Computed values

According to GGA-PBEsol, Co substituting for Cu at the Σ5 (310)[001] symmetric tilt grain boundary in θ-CuAl2 (solute coverage of 1.1 nm⁻²) (remark: not checked against measurements; may include another fault beside the boundary) has an energy of segregation from the same kind of site in bulk CuAl2 to the most stable site (negative if bound) of -0.09 eV.